[MACE-MPA-0 (machine-learned potential)] Co2Pt8ZnCd (space group I4/mmm), at 10 GPa (remark: without LO-TO splitting): highest-frequency Γ mode without LO–TO splitting = 232 cm⁻¹
[HSE06+BSE] Ca₅B₃O₉F (space group Cm): binding energy of the lowest Q = 0 exciton = 0.826 eV, real part of the complex refractive index at 589 nm with excitonic effects = 1.746
[r²SCAN+SOC] La₂LuScO₆ (space group P2₁/c): LaLuO₃–LaScO₃ mixing energy (Pnma endmembers as reference) = 5.897 meV/atom
[HSE12s] delta′-dititanium nitride: computed energy gap = 0.00 eV